Simulation summary

EuZn2SiGe (space group Cmcm) was studied in PBEsol, where its mean distance from Ge to its 5 nearest neighbours equals 2.519 Å. Co2VSiGe (space group Cmcm) was studied in r²SCAN, where its mean distance from Ge to its 5 nearest neighbours equals 2.292 Å.